Task: estimate the r²SCAN result for CdHgZnS3 (Cm, no. 8).
Answer: cell parameter a 13.45 Å, cell length b 4.025 Å, unit cell dimension c 5.767 Å, density ρ 5.588 g cm⁻³, mean distance to the closest neighbouring atom 2.408 Å and conventional unit-cell parameter β 115.3 °

Q: What does GGA-PBE give for GaAl2N3 (Pm, no. 6) (+0.5% uniaxial strain along [010])?
A: The cell parameter a is 5.436 Å, the cell length b is 3.165 Å, the unit cell dimension c is 7.703 Å, the density ρ is 4.153 g cm⁻³, the mean distance to the closest neighbouring atom is 1.913 Å and the shortest N nearest-neighbour distance is 1.898 Å.

Q: What does GGA-PBE give for Na2O (Fm-3m) (-2.4% uniaxial strain along [111])?
A: The cell parameter a is 5.575 Å, the density ρ is 2.377 g cm⁻³, the mean distance to the closest neighbouring atom is 2.372 Å, the shortest Na nearest-neighbour distance is 2.372 Å, the maximum first-shell Na–neighbour separation r_max is 2.428 Å and the average transverse strain is 0.682 %.
In experiments on unstrained Na2O (Fm-3m), the density is 2.39 g/cm³ (298 K). In experiments on unstrained Na2O (fcc, Fm-3m), a = 5.56 Å (298 K).

Task: estimate the GGA-PBEsol result for magnesium oxide (MgO).
Answer: cell parameter a 4.210 Å, density ρ 3.588 g cm⁻³, mean distance to the closest neighbouring atom 2.105 Å, shortest O nearest-neighbour distance 2.105 Å and maximum first-shell O–neighbour separation r_max 2.105 Å
Experimentally, it has a = 4.203 Å (face-centred cubic) and a density of 3.6 g/cm³ (periclase, specific gravity).